Formula; Space group; Method; Result; expt.
Cs2Fe2U3O13; R-3m, rhombohedral; r²SCAN+U; mean atomic volume 18 Å³ per atom; -
HTT La2NiO4; -; r²SCAN+U+rVV10; "ρ 7.11 g/cm³; decomposition energy (negative if stable) 6 meV atom⁻¹"; La2NiO4 (Fmmm): density 7.02 g/cm³ (powder, 298 K, from literature cell parameters, X-ray density)
Sr2Hf2Ta2O11; P-1, triclinic; r²SCAN, on the structure from HSE06, of the electrons alone, at long wavelengths; "refractive index from the r2SCAN meta-GGA 2.111; birefringence Δn (r2SCAN) 0.048"; -
EuRuSi; P4/nmm, tetragonal; r2SCAN; "maximum on-site magnetic moment 6.82 Bohr magnetons; magnetic polarization J 1.33 T; magnitude of the spin polarisation of the Fermi-level density of states 60 %; ferromagnetic stabilization energy relative to the lowest competing magnetic order 42 meV per magnetic atom"; -
KSb; P2_1/c, monoclinic; PBE; "ρ 3.36 g/cm³; decomposition energy (negative if stable) -34 meV atom⁻¹; atomization energy per atom 2.23 eV atom⁻¹"; density 3.52 g/cm³ (X-ray)
CaHg2CdF6; P4/nmm, tetragonal; PBEsol; calculated minimum direct band gap 3.20 eV; -
LiMn8Ge3; Imm2, orthorhombic; r2SCAN; ferromagnetic stabilization energy relative to the lowest competing magnetic order -166 meV per magnetic atom; -
LaAgGa; Imm2, orthorhombic; r2SCAN; "ρ 7.43 g/cm³; decomposition energy (negative if stable) -5 meV atom⁻¹; atomization energy per atom 3.78 eV atom⁻¹; N(E_F) 0.44 per eV per atom"; -